At the rev-vdW-DF2 level, the band of the O-H stretch of hydrogen-bonded OH bonded to Hf and Si (one mode per cell) at the reacting site after the step O-SiMe3* + HfCl4 → O-HfCl3* + SiMe3Cl (earlier: SiMe3(NMe2) binds at O-H and loses NMe2 as HNMe2) on hydroxylated α-cristobalite SiO₂(101) (single silanols, 4.9 OH/nm²) (slab model with a cell area of 1.6 nm²) (remark: such values missed their lab check in r2SCAN+rVV10; the product may have lower forms) shows a harmonic wavenumber of 3391 cm-1.